First-principles data

The (10-12) surface of dhcp La in P63/mmc was studied in r²SCAN, where its surface energy equals 0.76 J/m².

A (01$\bar{3}$)-oriented surface of Ta$_{8}$Ti$_{7}$SrC$_{16}$ in P$\bar{1}$ was studied in PBEsol, where its surface energy equals 1.45 J/m².

Within r2SCAN+rVV10, a (10$\bar{1}$7)-oriented surface of Pb$_{3}$Na$_{2}$S$_{4}$ in R$\bar{3}$m is found to have a surface energy of 0.37 J/m².

Within r2SCAN+rVV10, a (001)-oriented surface of SnBeAg$_{2}$Te$_{4}$ in I$\bar{4}$2m is found to have a surface energy of 0.42 J/m².

The (0001) surface of AlS in R3m was studied in r²SCAN, where its surface energy equals 0.03 J/m².

Within r2SCAN+rVV10, a (10$\bar{1}$1)-oriented surface of Sn$_{12}$CoPb$_{3}$Te$_{16}$ in R3m is found to have a surface energy of 0.45 J/m².

The (102) surface of Sr3In2O6 in I4/mmm was studied in r²SCAN (remark: may be polar), where its surface energy equals 0.93 J/m².

Within r2SCAN+rVV10, a (001)-oriented surface of RhBi$_{7}$Br$_{8}$ in P2$_{1}$/c is found to have a surface energy of 0.16 J/m².

Within PBEsol, a (01$\bar{1}$2)-oriented surface of Zr$_{4}$O in R$\bar{3}$ is found to have a surface energy of 2.05 J/m².

A (10$\bar{1}$1)-oriented surface of Pt$_{3}$Y$_{7}$ in P6$_{3}$mc was studied in r²SCAN, where its surface energy equals 1.11 J/m².

A (100)-oriented surface of Ga$_{4}$Fe$_{3}$V$_{9}$ in Pm was studied in r²SCAN, where its surface energy equals 2.24 J/m².

A (010)-oriented surface of Sc$_{3}$GeSe$_{2}$ in Immm was studied in r²SCAN, where its surface energy equals 0.67 J/m².